Computed values

We ran r²SCAN on cubic Laves phase LuAl2 and found that its density is 6.65 g/cm³, its cohesive energy is 4.38 eV/atom and its states at Fermi level is 0.56 per eV per atom. Experiment gives LuAl2 (Fd-3m) a density of 6.552 g/cm³ (X-ray density).

We ran r²SCAN+U on vanadium monoxide (VO) [P3m1, no. 156] and found that its density is 5.42 g/cm³ and its energy above competing phases is 101 meV/atom. As measured, VO (Fm-3m) has a density of 5.55 g/cm³ (298 K).

We ran r²SCAN on Li4Mn2Sb3 [Cmc21, no. 36] and found that its density is 4.39 g/cm³, its energy above competing phases is 77 meV/atom, its cohesive energy is 2.74 eV/atom and its states at Fermi level is 0.23 per eV per atom.

When Li2SnV3O8 [Cc, no. 9] is calculated with r²SCAN+U, the density is 4.75 g/cm³ and the energy above competing phases is 6 meV/atom.

We ran r²SCAN on AgLuAu2F6 [P-1, no. 2] and found that its density is 6.72 g/cm³, its energy above competing phases is 201 meV/atom and its cohesive energy is 4.08 eV/atom.

We ran r²SCAN+D4 on Y7Te8I5 [Cm, no. 8] and found that its density is 4.97 g/cm³ and its energy above competing phases is 18 meV/atom.

We ran r²SCAN+rVV10 on ZIS (ZnIn2S4) [I-4, no. 82] and found that its density is 4.24 g/cm³, its energy above competing phases is 30 meV/atom and its cohesive energy is 3.56 eV/atom. Experimentally, ZnIn2S4 (layered hexagonal) has a density of 4.38 g/cm³.

We ran r²SCAN on double perovskite strontium copper tungstate and found that its density is 6.94 g/cm³.

We ran r²SCAN+D4 on LiCl·H2O [Pmma, no. 51] and found that its density is 1.82 g/cm³ and its energy above competing phases is 7 meV/atom. As measured, LiCl(H2O) (phase not stated) has a density of 1.78 g/cm³ (298 K).

We ran r²SCAN+U on Cr2O3F [Pmn21, no. 31] and found that its density is 4.74 g/cm³, its energy above competing phases is 20 meV/atom and its states at Fermi level is 0.19 per eV per atom.

We ran r²SCAN+rVV10 on Be2SiF8 [P-3m1, no. 164] and found that its density is 3.30 g/cm³ and its cohesive energy is 5.06 eV/atom.

When MgRu2P2 [I4/mmm, no. 139] is calculated with r²SCAN, the density is 6.48 g/cm³, the cohesive energy is 4.94 eV/atom and the states at Fermi level is 0.385 per eV per atom.